Calculated properties

Within r²SCAN+rVV10, non-polar orthorhombic (Pbcn) HfO2 (clamped to the polar phase's (001) plane at -2% biaxial strain, in its own lowest orientation) is found to have an ECN of Hf of 5.8, a d<sub>mean</sub>(Hf), bond length of 2.076 angstrom, an ECN of O of 2.9 and a d<sub>mean</sub>(O), bond length of 2.076 angstrom.